Relaxed structures from a DFT study of the reaction GeH4(g) + H* → GeH3* + H2(g) (exchange with a surface group; the molecule's H atom bonds to the surface group's H atom, and the rest of the molecule stays on the surface) at a surface N atom on H-covered InN(000-1)

They can include metastable forms and reference structures, such as a clean host or a free molecule. Learned potentials proposed many of the starting structures, and made any amorphous part.

A slab (GeH31In48N51), relaxed in r2SCAN+rVV10 with the first 45 atoms held:
131
Lattice="12.2549 0 0 -6.1275 10.6131 0 0 0 30" pbc="T T F"
H 3.659 0.852 6
H 9.687 2.743 6
H -1.092 3.481 6
H -2.468 4.389 6
H 3.56 6.281 6
H 5.036 7.019 6
H 3.659 7.927 6
H -2.567 9.818 6
H -1.092 10.556 6
N 4.085 0 6.337
N -2.042 3.538 6.337
N 4.085 7.075 6.337
H 10.213 0 6.707
H 1.021 1.769 6.707
H 7.149 1.769 6.707
H 4.085 3.538 6.707
H 1.021 5.307 6.707
H 7.149 5.307 6.707
H -2.043 7.075 6.707
H -5.106 8.844 6.707
H 1.021 8.844 6.707
In 4.085 0 8.457
In 10.213 0 8.457
In 1.021 1.769 8.457
In 7.149 1.769 8.457
In -2.042 3.538 8.457
In 4.085 3.538 8.457
In 1.021 5.307 8.457
In 7.149 5.307 8.457
In -2.043 7.075 8.457
In 4.085 7.075 8.457
In -5.106 8.844 8.457
In 1.021 8.844 8.457
N 2.042 0 9.145
N 8.17 0 9.145
N -1.021 1.769 9.145
N 5.106 1.769 9.145
N 2.042 3.538 9.145
N 8.17 3.538 9.145
N -1.021 5.307 9.145
N 5.106 5.307 9.145
N -4.085 7.075 9.145
N 2.042 7.075 9.145
N -1.021 8.844 9.145
N 5.106 8.844 9.145
In 2.051 0.001 11.307
In 8.17 0 11.29
In -1.025 1.776 11.307
In 5.103 1.762 11.307
In 2.042 3.538 11.29
In 8.178 3.537 11.307
In -1.025 5.3 11.307
In 5.103 5.313 11.307
In -4.084 7.076 11.29
In 2.05 7.076 11.307
In 5.103 8.838 11.307
In -1.025 8.851 11.307
N 4.085 0 12.026
N 10.213 0.001 12
N 1.021 1.768 12.001
N 7.149 1.77 12.001
N -2.042 3.538 12.027
N 4.086 3.537 11.999
N 1.021 5.307 12
N 7.149 5.306 11.999
N -2.041 7.075 12.001
N 4.085 7.076 12.024
N -5.106 8.845 11.999
N 1.021 8.844 12
In 7.146 5.297 14.15
In 4.086 0 14.189
In 10.223 0.002 14.151
In 1.016 1.759 14.153
In 7.144 1.778 14.153
In -2.042 3.538 14.19
In 4.095 3.535 14.15
In 1.015 5.315 14.152
In -2.031 7.075 14.153
In 4.085 7.076 14.185
In 1.015 8.836 14.152
In -5.11 8.854 14.151
N 2.032 0 14.874
N 8.17 0 14.866
N -1.016 1.76 14.876
N 5.112 1.777 14.874
N 2.043 3.538 14.864
N 8.16 3.538 14.875
N -1.015 5.316 14.876
N 5.112 5.297 14.866
N -4.085 7.075 14.863
N 2.032 7.075 14.87
N -1.016 8.835 14.875
N 5.112 8.854 14.868
In 2.123 0.001 17.04
In 8.17 0 16.996
In 5.068 1.699 17.04
In -1.06 1.838 17.042
In 2.043 3.538 16.994
In 8.25 3.538 17.041
In -1.06 5.238 17.043
In 5.07 5.369 17.027
In -4.085 7.075 16.992
In 2.118 7.076 17.033
In 5.071 8.781 17.03
In -1.061 8.912 17.041
N 4.085 0 17.746
N 1.02 1.765 17.668
N 7.147 1.774 17.669
N -2.042 3.538 17.747
N 4.091 3.538 17.665
N 1.021 5.312 17.67
N 7.145 5.303 17.668
N -2.039 7.075 17.67
N 4.088 7.075 17.724
N -5.108 8.849 17.665
N 1.02 8.839 17.668
N 4.092 10.611 17.669
H 1.031 1.781 18.69
H 7.153 1.76 18.691
H 4.075 3.543 18.686
H 1.03 5.296 18.691
H 7.15 5.32 18.69
H -2.061 7.076 18.691
H 7.153 8.832 18.686
H 1.028 8.853 18.689
H 4.075 10.61 18.691
H 4.169 5.585 20.264
H 2.869 7.741 20.321
H 5.387 7.787 20.282
Ge 4.147 7.031 20.735
H 4.177 7.004 22.274

A slab (GeH31In48N51), relaxed in r2SCAN+rVV10 with the first 45 atoms held:
131
Lattice="12.2549 0 0 -6.1275 10.6131 0 0 0 30" pbc="T T F"
H 3.659 0.852 6
H 9.687 2.743 6
H -1.092 3.481 6
H -2.468 4.389 6
H 3.56 6.281 6
H 5.036 7.019 6
H 3.659 7.927 6
H -2.567 9.818 6
H -1.092 10.556 6
N 4.085 0 6.337
N -2.042 3.538 6.337
N 4.085 7.075 6.337
H 10.213 0 6.707
H 1.021 1.769 6.707
H 7.149 1.769 6.707
H 4.085 3.538 6.707
H 1.021 5.307 6.707
H 7.149 5.307 6.707
H -2.043 7.075 6.707
H -5.106 8.844 6.707
H 1.021 8.844 6.707
In 4.085 0 8.457
In 10.213 0 8.457
In 1.021 1.769 8.457
In 7.149 1.769 8.457
In -2.042 3.538 8.457
In 4.085 3.538 8.457
In 1.021 5.307 8.457
In 7.149 5.307 8.457
In -2.043 7.075 8.457
In 4.085 7.075 8.457
In -5.106 8.844 8.457
In 1.021 8.844 8.457
N 2.042 0 9.145
N 8.17 0 9.145
N -1.021 1.769 9.145
N 5.106 1.769 9.145
N 2.042 3.538 9.145
N 8.17 3.538 9.145
N -1.021 5.307 9.145
N 5.106 5.307 9.145
N -4.085 7.075 9.145
N 2.042 7.075 9.145
N -1.021 8.844 9.145
N 5.106 8.844 9.145
In 2.05 0 11.307
In 8.171 0 11.29
In -1.026 1.776 11.307
In 5.103 1.763 11.307
In 2.042 3.538 11.29
In 8.178 3.538 11.307
In -1.025 5.3 11.307
In 5.103 5.314 11.307
In -4.085 7.075 11.29
In 2.05 7.075 11.307
In 5.102 8.838 11.307
In -1.025 8.85 11.307
N 4.085 0 12.024
N 10.213 0 12.001
N 1.02 1.769 11.999
N 7.149 1.77 11.999
N -2.042 3.538 12.027
N 4.086 3.538 11.999
N 1.021 5.308 12.001
N 7.148 5.306 12.001
N -2.042 7.075 11.999
N 4.085 7.076 12.026
N -5.107 8.844 11.999
N 1.022 8.844 11.999
In 4.085 0 14.185
In 10.224 0 14.154
In 1.014 1.762 14.15
In 7.145 1.778 14.151
In -2.043 3.538 14.189
In 4.095 3.539 14.151
In 1.015 5.316 14.154
In 7.143 5.297 14.154
In -2.033 7.073 14.15
In 4.085 7.075 14.189
In 1.018 8.835 14.151
In 7.142 8.852 14.15
N 2.03 0 14.866
N 8.17 0 14.865
N -1.016 1.76 14.875
N 5.112 1.778 14.867
N 2.042 3.538 14.865
N 8.159 3.538 14.875
N -1.016 5.315 14.875
N 5.111 5.297 14.875
N -4.085 7.075 14.865
N 2.032 7.075 14.875
N -1.015 8.834 14.866
N 5.112 8.853 14.875
In 2.115 -0.001 17.027
In 8.171 0 16.995
In 5.07 1.705 17.029
In -1.061 1.837 17.041
In 2.042 3.538 16.995
In 8.249 3.537 17.041
In -1.061 5.237 17.042
In 5.066 5.375 17.041
In -4.085 7.075 16.994
In 2.121 7.076 17.041
In 5.066 8.775 17.042
In -1.058 8.907 17.028
N 4.084 -0.001 17.72
N 10.218 0 17.67
N 1.02 1.763 17.667
N 7.145 1.773 17.667
N -2.043 3.537 17.746
N 4.09 3.536 17.667
N 1.019 5.311 17.67
N 7.146 5.302 17.669
N -2.037 7.077 17.668
N 4.084 7.075 17.746
N -5.108 8.85 17.668
N 1.017 8.841 17.668
H 10.202 0 18.692
H 1.032 1.773 18.689
H 7.147 1.759 18.689
H 4.077 3.532 18.689
H 1.028 5.297 18.691
H 7.155 5.318 18.69
H -2.052 7.082 18.689
H -5.095 8.84 18.689
H 1.02 8.856 18.689
H 4.913 1.398 20.17
H 2.719 0.173 20.342
H -1.236 9.5 20.335
Ge 4.191 0.179 20.726
H 4.258 0.285 22.261

A slab (GeH29In48N51), relaxed in r2SCAN+rVV10 with the first 45 atoms held:
129
Lattice="12.2549 0 0 -6.1275 10.6131 0 0 0 30" pbc="T T F"
H 3.659 0.852 6
H 9.687 2.743 6
H -1.092 3.481 6
H -2.468 4.389 6
H 3.56 6.281 6
H 5.036 7.019 6
H 3.659 7.927 6
H -2.567 9.818 6
H -1.092 10.556 6
N 4.085 0 6.337
N -2.042 3.538 6.337
N 4.085 7.075 6.337
H 10.213 0 6.707
H 1.021 1.769 6.707
H 7.149 1.769 6.707
H 4.085 3.538 6.707
H 1.021 5.307 6.707
H 7.149 5.307 6.707
H -2.043 7.075 6.707
H -5.106 8.844 6.707
H 1.021 8.844 6.707
In 4.085 0 8.457
In 10.213 0 8.457
In 1.021 1.769 8.457
In 7.149 1.769 8.457
In -2.042 3.538 8.457
In 4.085 3.538 8.457
In 1.021 5.307 8.457
In 7.149 5.307 8.457
In -2.043 7.075 8.457
In 4.085 7.075 8.457
In -5.106 8.844 8.457
In 1.021 8.844 8.457
N 2.042 0 9.145
N 8.17 0 9.145
N -1.021 1.769 9.145
N 5.106 1.769 9.145
N 2.042 3.538 9.145
N 8.17 3.538 9.145
N -1.021 5.307 9.145
N 5.106 5.307 9.145
N -4.085 7.075 9.145
N 2.042 7.075 9.145
N -1.021 8.844 9.145
N 5.106 8.844 9.145
In 2.053 0.004 11.309
In 8.168 0.004 11.289
In -1.021 1.778 11.308
In 5.1 1.765 11.315
In 2.048 3.536 11.296
In 8.178 3.535 11.308
In -1.026 5.299 11.307
In 5.103 5.301 11.307
In -4.084 7.074 11.288
In 2.043 7.074 11.3
In 5.105 8.843 11.299
In -1.029 8.854 11.308
N 4.084 0 12.034
N 10.213 0 11.997
N 1.021 1.768 12.003
N 7.149 1.77 12.004
N -2.042 3.538 12.028
N 4.086 3.538 12.023
N 1.021 5.309 11.999
N 7.149 5.306 11.997
N -2.042 7.076 11.998
N 4.084 7.077 11.997
N -5.108 8.845 11.997
N 1.022 8.844 11.996
In 10.214 0.012 14.144
In 7.149 5.301 14.149
In -2.027 7.075 14.15
In 4.091 7.068 14.14
In 1.014 8.845 14.142
In -5.097 8.855 14.143
In 4.091 0.01 14.206
In 1.018 1.766 14.162
In 7.127 1.781 14.162
In 4.087 3.526 14.194
In 10.209 3.537 14.192
In 1.014 5.292 14.151
N 5.115 1.771 14.898
N 11.235 1.755 14.876
N 2.027 3.537 14.876
N 8.156 3.54 14.876
N -1.016 5.317 14.874
N 5.114 5.326 14.861
N -4.081 7.079 14.861
N 2.049 7.075 14.856
N -1.008 8.83 14.869
N 5.104 8.842 14.855
N -4.1 10.61 14.879
N 2.043 10.612 14.864
In 2.131 0.013 17.049
In 8.152 0.02 16.992
In -1.052 1.849 17.042
In 2.127 3.526 17.049
In 8.24 3.534 17.045
In -1.06 5.229 17.041
In 5.073 5.217 17.017
In -4.074 7.073 16.989
In 2.04 7.06 16.977
In 5.107 8.843 16.974
In -1.061 8.922 17.033
In 5.015 1.777 17.121
N 1.012 1.762 17.669
N 7.141 1.775 17.679
N 10.204 3.537 17.747
N 4.085 3.553 17.747
N 1.019 5.308 17.665
N 7.144 5.318 17.66
N -2.029 7.076 17.663
N 4.088 7.077 17.733
N 1.034 8.835 17.666
N 7.141 8.842 17.669
N -2.036 10.607 17.738
N 4.083 10.606 17.66
H 1.031 1.777 18.69
H 7.163 1.768 18.7
H 1.035 5.307 18.686
H 7.141 5.315 18.681
H -2.05 7.079 18.684
H 1.032 8.845 18.687
H 7.146 8.832 18.69
H 4.075 10.602 18.681
Ge 4.077 7.077 19.59
H 3.11 6.022 20.13
H 5.487 6.796 20.126
H 3.639 8.458 20.108
